First-principles data

Q: What does r2SCAN give for AlSi (space group R3̄m, #166)?
A: The volume is 21.2 Å³ per atom.

Q: What does PBEsol give for CoTi2Se4 (space group C2/m)?
A: The density is 6.45 g/cm³, the energy above competing phases is 20 meV/atom and the states at Fermi level is 0.54 per eV per atom.